wz-Al₀.₇₅Sc₀.₂₅N with Si and compensating vacancies on 6.25% and 2.08% of the cation lattice sites, respectively, biaxially strained (-1%) (0001) film, single Al₃₂Sc₁₂Si₃N₄₈ SQS, coherent polarization reversal through the layered hexagonal phase; DFT-LDA (remark: the same calculation in r2SCAN+rVV10 missed its lab check; real films switch at far lower fields); intrinsic coercive field from max. dE/dP along the path, forward switching: 28.2 MV/cm; intrinsic coercive field from the maximum slope of the switching path, backward: 29.2 MV/cm